Simulation summary

r2SCAN ΔSCF on r2SCAN+rVV10 geometries run on bare Cu(111) surface, O atom (bonded to C; O-C 1.17 Å; one of 6 alike) of intact adsorbed Co2(CO)8, surface coverage 1.14 nm⁻² (remark: its lab check passed, but had no case like this; at best metastable, as a reacted form is lower) finished: O 1s core-level binding energy (CLBE, Fermi-level reference, aligned to one measured peak) = 531.58 eV
PBEsol run on a 6-atom Mn cluster on Ru(0001), with a full layer of H in fcc hollows, lowest form found, unreacted with the surface (remark: the same calculation in r2SCAN+rVV10 missed its lab check; a larger cell may hold a lower, longer shape; rests on an intact structure that is metastable against reacting with the surface) finished: island binding energy per atom with respect to well-separated adatoms (> 0 if bound) = 0.51 eV, E_detach (one atom to an isolated adatom) = 0.58 eV, average energy per atom needed to remove all atoms of the cluster from the surface to vacuum as free atoms = 3.54 eV, E_frag (4 + 2 atoms, fragments adsorbed) = 0.91 eV, E_frag (3 + 3 atoms, fragments adsorbed) = 0.69 eV
DD-r2SCAN run on β-silicon nitride (space group P63/m), titanium–hydrogen complex (Ti_Si–H_i), net magnetization 1 μB (q = 0), 0 μB (q = -1), metastable geometry for q = -1 (remark: a lower electronic state was found; such barriers missed their lab check, and real ones can be far lower) finished: height of the crossing point above the initial-state minimum in the configuration coordinate diagram, electron capture at q = 0 = 0.06 eV, Marcus barrier for conduction-band electron capture by the 0 charge state = 0.01 eV
RPBE//rev-vdW-DF2 run on Al(C2H5)(CH3O)* splitting into Al(C2H5)* and CH3O* on the (110) facet of D0₂₃-ZrAl3, Al-terminated finished: activation energy (Ea) relative to the adsorbed reactant state = 0.66 eV
PBE0-D3(BJ)//ωB97X-D3(BJ) run on gas-phase ligand-exchange reaction SnHCl3 + SiH4 → SnH2Cl2 + SiH3Cl (remark: not checked against measurements) finished: ΔH‡(298 K) relative to separated reactants on the singlet surface = 126.4 kJ/mol
r2SCAN+rVV10 run on hydroxylated α-cristobalite SiO2(101) (single silanols, 4.9 OH/nm²), band of the torsion of OH bonded to Si (one mode per cell) at the reacting site after the step Ge-O-H* + Hf(NMe2)4 → Ge-O-Hf(NMe2)3* + HNMe2 (earlier: GeCl4 binds at O-H and loses Cl as HCl, then H2O replaces the grafted group's Cl with OH, releasing HCl (three times)), computational cell 1.6 nm² in area (remark: such values missed their lab check in r2SCAN+rVV10; the product may have lower forms) finished: harmonic frequency = 848 cm⁻¹
PW6B95-D3(BJ)//ωB97X-D3(BJ) run on product complex for the gas-phase silylation reaction Ta(CH3O)5 + Si2H6 → Ta(CH3O)4(SiH3) + SiH3OCH3, in the singlet electronic state (remark: not checked against measurements) finished: relative enthalpy at 298 K (vs. separated reactants) = -11.3 kJ/mol
harmonic transition-state theory on r2SCAN+rVV10//rev-vdW-DF2 run on reaction Si2H6* + F* → SiH3SiH2* + HF* on Si-terminated Mo3Si(110) precovered with 14.8 F per nm², slab area 1.35 × 10⁻¹⁴ cm² per cell (remark: the same calculation in rev-vdW-DF2 missed its lab check on clean surfaces' barriers; the surface itself rearranges; the layer rearranges into a lower form than its reference; it may split as it lands; the layer has a lower arrangement that the search missed; the barrier may be too high, as the path starts above the reactants' lowest state; the layer rearranges into a higher form than its reference, and a lower one may exist; may include a further rebuilding of the surface) finished: log10 of the forward rate constant in s⁻¹ at 200 °C, per site at unit coverages = -10.9, log10 of the forward rate constant in s⁻¹ at 300 °C, per site at unit coverages = -7.1, log10 of the forward rate constant in s⁻¹ at 400 °C, per site at unit coverages = -4.4